compound  space group  case  theory  remark  result
cubic GaPtTi<sub>6</sub>  Pm-3, cubic  -  DFT (r2SCAN)  the magnetic order is undecided  magnetization M 0.1 μ_B/atom
nickelskutterudite (NiAs<sub>3</sub>)  -  -  DFT (r2SCAN)  -  volume 18 Å^3/atom
monoclinic Ir<sub>2</sub>Ca<sub>2</sub>Si  C2/c, monoclinic  -  DFT (r2SCAN)  -  enthalpy of formation -0.8 eV per atom
tetragonal ordered MgSe<sub>0.5</sub>S<sub>0.5</sub>  P-4m2, tetragonal  -  r²SCAN+rVV10  -  magnetization M 0.0 μ_B/atom
AsTe2  C2/m  -  vdW-DF-cx  -  density ρ 6.47 g/cm³; energy above the lowest-energy combination of other phases 47 meV/atom; total DOS at the Fermi energy 0.42 per eV per atom
LuSb3O9  #9  -  hybrid DFT (HSE06)  -  calculated energy band gap 3.0 eV
double perovskite ScNaCs<sub>2</sub>F<sub>6</sub>  -  -  hybrid DFT (HSE06)  -  calculated energy band gap 9.4 eV
SrZrF6  Cmme  -  DFT (r2SCAN)  -  volume 14 Å^3/atom
monoclinic Sn<sub>2</sub>Th<sub>3</sub>N<sub>2</sub>(111) slab  C2/m, monoclinic  -  r²SCAN+rVV10  -  surface formation energy 1.1 J m⁻²
orthorhombic ScTeS  Cmcm, orthorhombic  -  r²SCAN+rVV10  -  shear modulus μ 26 GPa; Young modulus 67 GPa
monoclinic Ni<sub>3</sub>Y<sub>4</sub>C<sub>5</sub>  C2/m, monoclinic  -  DFT (r2SCAN)  -  magnetization M 0.0 μ_B/atom
cubic Pt<sub>3</sub>Si  Pm-3m, cubic  -  DFT (r2SCAN)  -  calculated energy band gap 0.0 eV
tetragonal In<sub>5</sub>Mg<sub>7</sub>(112) slab  P4/mmm, tetragonal  -  DFT (r2SCAN)  -  surface formation energy 0.6 J m⁻²
tetragonal perovskite VPbO<sub>3</sub>  -  -  DFT (r2SCAN)  -  density ρ 7.44 g/cm³; energy above the lowest-energy combination of other phases 25 meV/atom; E<sub>coh</sub> 5.33 eV per atom
β-Ge3N4  P63/m  -  DFT (r2SCAN)  -  magnetization M 0.0 μ_B/atom
Ge2SeS  P21/m  -  r²SCAN+rVV10  -  density ρ 4.76 g/cm³; energy above the lowest-energy combination of other phases 30 meV/atom; E<sub>coh</sub> 3.72 eV per atom
SrGa12O19  P63mc  -  DFT (r2SCAN)  -  enthalpy of formation -2.2 eV per atom
orthorhombic Mn<sub>8</sub>Si<sub>2</sub>B<sub>3</sub>  Pmmn, orthorhombic  -  DFT (r2SCAN)  the magnetic order is undecided  site magnetic moment (max.) 3.16 Bohr magnetons; spontaneous magnetization 0.00 T; absolute value of the spin polarization at E<sub>F</sub> 0.00 %; energy of the lowest non-ferromagnetic order relative to the ferromagnetic state -3 meV per magnetic atom
cubic OsReTa<sub>2</sub>(110) slab  Fm-3m, cubic  -  DFT (r2SCAN)  -  electron work function 4.8 eV
Mg2GaPN4  Pmn21  -  r²SCAN+rVV10  -  calculated energy band gap 3.1 eV
Li2La2Co15  R-3m  -  DFT (r2SCAN)  -  shear modulus μ 37 GPa; Young modulus 102 GPa
C15 Mg<sub>2</sub>Th(100) slab  -  -  DFT (r2SCAN)  -  surface formation energy 1.1 J m⁻²
Al4CO4  Cmc21  -  DFT (r2SCAN)  -  ε<sub>∞</sub> 3.14; frequency of the lowest-lying optic mode at the zone centre 159 cm⁻¹; highest zone-centre vibrational frequency including the LO shift 954 cm⁻¹
tetragonal MgAg<sub>2</sub>SiTe<sub>4</sub>  I-42m, tetragonal  -  r²SCAN+rVV10  -  enthalpy of formation -0.3 eV per atom
monoclinic TiHf<sub>2</sub>C<sub>2</sub>  C2/m, monoclinic  -  DFT (r2SCAN)  -  calculated energy band gap 0.0 eV
rhombohedral Ni<sub>4</sub>MgO<sub>8</sub>(0001) slab  R-3m, rhombohedral  -  r²SCAN+U  -  E<sub>vac</sub> − E<sub>VBM</sub> 4.0 eV
monoclinic Sr<sub>2</sub>CuO<sub>6</sub>H<sub>6</sub>  P2<sub>1</sub>/c, monoclinic  -  r²SCAN+rVV10  -  shear modulus μ 36 GPa; Young modulus 91 GPa
Mn3GeO6  R3  -  r²SCAN+U  -  enthalpy of formation -2.0 eV per atom
MAB phase AlMn<sub>2</sub>B<sub>2</sub>(151) slab  -  -  DFT (r2SCAN)  -  electron work function 4.5 eV
rhombohedral TiMgF<sub>6</sub>  R-3, rhombohedral  -  hybrid DFT (HSE06)  -  calculated E<sub>g</sub> (direct) 7.04 eV
La3Al5O12  Ia-3d  gap: HSE06, wavelength: 589, thickness: 500  an independent-particle absorption spectrum (r²SCAN, shifted to HSE06's gap)  -  calculated absorption onset relative to the band gap 0.71 eV; refractive index at 589 nm 1.86; optical birefringence at 589 nm 0.000
modified spinel Mg<sub>2</sub>SiO<sub>4</sub>  -  -  DFT (r2SCAN)  -  magnetization M 0.0 μ_B/atom